{"compound": "c-BP", "system": "-3% uniaxial strain along [110]", "method": "PBE+D3(BJ)", "lowest ω_opt(Γ) (< 0 if imaginary) [cm^-1]": 837.8}
{"compound": "CaCuOSe", "space_group": "Pmmm", "method": "DFT (LDA)", "lowest ω_opt(Γ) (< 0 if imaginary) [cm^-1]": -186.6}
{"compound": "TiGe₂", "space_group": "I4/mmm", "method": "SCAN", "DOS within ~0.2 eV of EF [states/eV per atom]": 0.877, "⟨vF⟩ [10⁵ m/s]": 4.512}
{"compound": "LiWO₂", "space_group": "R3̄m", "method": "DFT-PBE", "density of states at the Fermi energy [states/eV per atom]": 0.208, "⟨vF⟩ [10⁵ m/s]": 8.217}
{"compound": "Na₂LaYO₄", "space_group": "C2/m", "system": "-1% uniaxial strain along [100]", "method": "LDA (VWN)", "me* [m_e]": 0.45}
{"compound": "mitrofanovite Pt₃Te₄", "space_group": "R3̄m", "method": "r2SCAN+rVV10", "DOS within ~0.2 eV of EF [states/eV per atom]": 0.306}
{"compound": "SiGeN2O", "space_group": "Cc", "system": "+1% uniaxial strain along [100]", "method": "DFT-PBE", "E(ε) − E(0) [meV atom⁻¹]": 0.790, "stress along the uniaxial loading direction (positive for tension) [GPa]": 2.087}
{"compound": "Ag₂Ni₃SbO₈", "space_group": "R3̄m", "system": "at 4 GPa", "method": "DFT-PBEsol", "DOS within ~0.4 eV of EF [states/eV per atom]": 0.439, "spin polarization ratio near the Fermi energy [%]": 69.53, "maximum local spin moment [Bohr magnetons]": 0.762}